Rb3Cd2Cl2F5 (space group I4/mmm, #139) was studied in r²SCAN, where its electron effective mass in the ab plane equals 0.51 m_e and its electron effective mass along [001] equals 0.47 m_e.